At the r2SCAN level, Sc2Rh4ZnIn (space group R-3m) shows an average DOS within approximately ±0.2 eV of the Fermi level of 0.318 states/eV per atom, a G_VRH of 73.68 GPa, an isotropic Young's modulus in the Voigt–Reuss–Hill (VRH) scheme of 192.6 GPa, a stiffness matrix element C11 of 270.4 GPa, a stiffness matrix element C12 of 118.2 GPa and a stiffness matrix element C13 of 110.8 GPa. According to vdW-DF, Cs1 La1 O6 Pb2 (space group P4/mmm) has an average DOS within approximately ±0.2 eV of the Fermi level of 0.250 states/eV per atom. According to PBEsol, Co1 Nb5 W4 (space group P4/mmm) ((100) in-plane biaxial strain of +1.5%) (remark: not the ground state; doubtful) has an average DOS within approximately ±0.2 eV of the Fermi level of 0.784 states/eV per atom, a strain-induced change in total energy of 8.881 meV atom⁻¹ and an average in-plane stress (tensile positive) of 5.695 GPa. At the BEEF-vdW level, Pd3Cu2In2 (space group C2/m) shows an average DOS within approximately ±0.2 eV of the Fermi level of 0.363 states/eV per atom. According to LDA, Y3Ni2Ag3 (space group P-62m) (+2% biaxial strain in the (0001) plane) (remark: doubtful: the average over energy may be far from the value at the Fermi level itself, and can even change the other way) has an average DOS within approximately ±0.2 eV of the Fermi level of 0.742 states/eV per atom. At the r2SCAN-L level, Ni1 O1 Zr3 (space group Cmcm) shows an average DOS within approximately ±0.2 eV of the Fermi level of 0.701 states/eV per atom. At the HSE03 level, Co1 Fe1 Mn2 (space group Imm2) shows an average DOS within approximately ±0.2 eV of the Fermi level of 0.445 states/eV per atom, a spin polarisation in the vicinity of the Fermi level of -54.27 % and a maximum spin magnetic moment on a single atom of 3.594 μB. At the LDA level, Ge2 Ni3 Pt1 Si2 (space group Pm) shows an average DOS within approximately ±0.2 eV of the Fermi level of 0.314 states/eV per atom. At the TM level, C1 N1 Nb1 Zr1 (space group Pmma) ((001) in-plane biaxial strain of -0.5%) shows an average DOS within approximately ±0.2 eV of the Fermi level of 0.228 states/eV per atom, a strain-induced change in total energy of 1.213 meV atom⁻¹ and an average in-plane stress (tensile positive) of -3.180 GPa. At the r2SCAN level, Sn1 Ti3 (space group Cmcm) ((001) in-plane biaxial strain of -3%) shows an average DOS within approximately ±0.2 eV of the Fermi level of 0.847 states/eV per atom, a strain-induced change in total energy of 27.26 meV atom⁻¹ and an average in-plane stress (tensile positive) of -8.698 GPa. According to LDA, CoTi2S4 (space group C2/m) (at 6 GPa) has an average DOS within approximately ±0.2 eV of the Fermi level of 0.569 states/eV per atom. At the PBEsol level, Co3 Ge3 Pd2 (space group P3m1) shows an average DOS within approximately ±0.2 eV of the Fermi level of 0.781 states/eV per atom, a spin polarisation in the vicinity of the Fermi level of -12.07 %, a maximum spin magnetic moment on a single atom of 1.215 μB, a magnetocrystalline anisotropy energy (MAE, easy axis positive) of 0.004 meV atom⁻¹, a MAE per unit volume (positive for easy-axis anisotropy) of 0.051 MJ/m³ and an orbital magnetic moment μL of the most magnetic species of 0.054 μB.